Calculated properties

Task: estimate the DFT (PBEsol) result for ordered CuSe$_{0.25}$Te$_{0.75}$ in #187 (remark: doubtful).
Answer: average of the 8 shortest interatomic distances from the Cu site 2.677 Å

Q: What does DFT (PBEsol) give for Cu$_2$OS in #11?
A: The average of the 8 shortest interatomic distances from the Cu site is 2.423 Å.